PdNa2H4 in I4/mmm, No. 139, carriers: electrons by PBEsol, with HSE06's band energies → m*_DOS (electrons, HSE06 bands) 0.59 m_0